scalar-relativistic r²SCAN run on pair of neutral Rb and Sr atoms in vacuum, spin-polarized (unrestricted), lowest state found finished: expectation value of the total spin-squared operator S² at r = 1.3 Å = 1.28, expectation value of the total spin-squared operator S² at r = 1.4 Å = 0.94, expectation value of the total spin-squared operator S² at r = 1.5 Å = 0.76, expectation value of the total spin-squared operator S² at r = 1.6 Å = 0.76, expectation value of the total spin-squared operator S² at r = 1.8 Å = 0.76, expectation value of the total spin-squared operator S² at r = 2 Å = 0.80
scalar-relativistic r²SCAN run on pair of neutral Ti and As atoms in vacuum, spin-polarized (unrestricted), lowest state found finished: expectation value of the total spin-squared operator S² at r = 0.6 Å = 0.76, expectation value of the total spin-squared operator S² at r = 0.7 Å = 0.76, expectation value of the total spin-squared operator S² at r = 0.8 Å = 0.75, expectation value of the total spin-squared operator S² at r = 0.9 Å = 0.75, expectation value of the total spin-squared operator S² at r = 1 Å = 3.76, expectation value of the total spin-squared operator S² at r = 1.1 Å = 3.76
scalar-relativistic r²SCAN run on pair of neutral Ca and Sr atoms in vacuum, spin-polarized (unrestricted), lowest state found finished: expectation value of the total spin-squared operator S² at r = 1.2 Å = 1.00, expectation value of the total spin-squared operator S² at r = 1.3 Å = 2.00, expectation value of the total spin-squared operator S² at r = 1.4 Å = 2.00, expectation value of the total spin-squared operator S² at r = 1.5 Å = 2.02, expectation value of the total spin-squared operator S² at r = 1.6 Å = 2.02, expectation value of the total spin-squared operator S² at r = 1.8 Å = 2.01
scalar-relativistic r²SCAN run on pair of neutral He and Ru atoms in vacuum, spin-polarized (unrestricted), lowest state found finished: expectation value of the total spin-squared operator S² at r = 0.07 Å = 0.00, expectation value of the total spin-squared operator S² at r = 0.1 Å = 0.00, expectation value of the total spin-squared operator S² at r = 0.125 Å = 2.00, expectation value of the total spin-squared operator S² at r = 0.15 Å = 2.00, expectation value of the total spin-squared operator S² at r = 0.2 Å = 0.52, expectation value of the total spin-squared operator S² at r = 0.25 Å = 2.00
scalar-relativistic r²SCAN run on pair of neutral S and Rh atoms in vacuum, spin-polarized (unrestricted), lowest state found finished: expectation value of the total spin-squared operator S² at r = 0.25 Å = 3.78, expectation value of the total spin-squared operator S² at r = 0.3 Å = 4.23, expectation value of the total spin-squared operator S² at r = 0.35 Å = 0.85, expectation value of the total spin-squared operator S² at r = 0.4 Å = 0.78, expectation value of the total spin-squared operator S² at r = 0.45 Å = 0.77, expectation value of the total spin-squared operator S² at r = 0.5 Å = 0.76
scalar-relativistic r²SCAN run on an isolated pair of neutral Be and Zr atoms, lowest electronic state found, spin-unrestricted finished: expectation value of the total spin-squared operator S² at r = 0.1 Å = 6.00, expectation value of the total spin-squared operator S² at r = 0.125 Å = 2.00, expectation value of the total spin-squared operator S² at r = 0.15 Å = 2.00, expectation value of the total spin-squared operator S² at r = 0.2 Å = 1.00, expectation value of the total spin-squared operator S² at r = 0.25 Å = 2.00, expectation value of the total spin-squared operator S² at r = 0.3 Å = 2.00
scalar-relativistic r²SCAN run on pair of neutral Be and Ge atoms in vacuum, spin-polarized (unrestricted), lowest state found finished: expectation value of the total spin-squared operator S² at r = 0.35 Å = 0.00, expectation value of the total spin-squared operator S² at r = 0.4 Å = 0.00, expectation value of the total spin-squared operator S² at r = 0.45 Å = 0.00, expectation value of the total spin-squared operator S² at r = 0.5 Å = 0.00, expectation value of the total spin-squared operator S² at r = 0.6 Å = 0.00, expectation value of the total spin-squared operator S² at r = 0.7 Å = 0.00
scalar-relativistic r²SCAN run on an isolated pair of neutral Cr and Fe atoms, lowest electronic state found, spin-unrestricted finished: expectation value of the total spin-squared operator S² at r = 1.8 Å = 4.03, expectation value of the total spin-squared operator S² at r = 2 Å = 4.68